| Compound | Theory | Remark | log10 of the forward rate constant in s⁻¹ at 200 °C | log10 of the forward rate constant in s⁻¹ at 300 °C | log10 of the forward rate constant in s⁻¹ at 400 °C |
|---|---|---|---|---|---|
| elementary step CNH2* + * → NH2* + C* on Mo(111) | harmonic transition-state theory on rev-vdW-DF2 | this method missed its lab check on barriers | 4.6 | 6.2 | 7.3 |